- MgZnO$_2$ (space group Fmm2): GGA-PBEsol lattice constant a 6.449 Å, unit-cell edge length b 12.88 Å, lattice parameter c 9.139 Å, density 4.260 g/cm3, nearest-neighbor distance averaged over all atoms 1.971 Å, minimum pair distance r$_{min}$ around Zn sites 1.976 Å